DFT results

* NiPt6Ag [#123]: DFT (r2SCAN) D(EF) 0.85 per eV per atom